Simulation summary

Crystal	Symmetry	System	Theory	Remark	Surface energy [J/m²]	measured
In2AlAs2Sb	Imm2	(100) facet, film 8.5 angstroms in thickness	SevenNet-l3i5+D3(BJ) (machine-learned potential)	-	0.63	-
CrSi2	P6422	(0001) facet, film 8.5 angstroms in thickness	GGA-PBE	doubtful	1.90	-
MgTiN2	Pnma	(001) facet, film 7.1 angstroms in thickness	GGA-PBE	-	1.35	-
CoNiCu	Imm2	(100) surface, 3.7 Å film	PET-OMat-S (machine-learned potential)	-	2.18	-
RuCoNiAl	F-43m	(110) surface, 4.1 Å film	r²SCAN	doubtful: it includes the strain energy of another functional's geometry	2.07	-
hcp Zn	P63/mmc	(10-10) facet, film 11.4 angstroms in thickness	RPBE	doubtful: it includes the strain energy of another functional's geometry	0.44	Zn (P63/mmc): mean surface energy = 0.83 J/m² (at melting point)
Al2AsSb	R3m	(11-20) facet, film 4.2 angstroms in thickness	LDA	doubtful: it includes the strain energy of another functional's geometry	0.66	-
RuFe	Pm-3m	(110) facet, film 10.5 angstroms in thickness	GGA-PBE	-	2.32	-
ZrBeSi	P63/mmc	(11-20) surface, 7.4 Å film	PET-OMat-S (machine-learned potential)	-	2.16	-
tetragonal YBa2Cu3O6	-	(101) facet, film 7.4 angstroms in thickness	MACE-MPA-0 (machine-learned potential)	-	0.78	-
beta-Si3N4	-	(0001) facet, film 7.2 angstroms in thickness	RPBE	doubtful: it includes the strain energy of another functional's geometry	2.54	Si3N4 (phase not stated): mean surface energy = 1.8 J/m² (powder, clean, not oxidised)
LiGaS2	R3m	(11-20) surface, 9.0 Å film	r²SCAN	doubtful: it includes the strain energy of another functional's geometry	0.30	-
trigonal Te	P3121	(0001) surface, 6.0 Å film	PBEsol+D3	doubtful: it includes the strain energy of another functional's geometry	0.39	-
TaMo	Cmmm	(100) facet, film 11.3 angstroms in thickness	PET-OMAD-S (machine-learned potential)	-	3.36	-
VCoSi	Pnma	(010) facet, film 5.3 angstroms in thickness	PET-OMat-S (machine-learned potential)	-	2.81	-
Ti3Nb	I4/mmm	(100) surface, 7.8 Å film	PET-OMAD-S (machine-learned potential)	-	1.71	-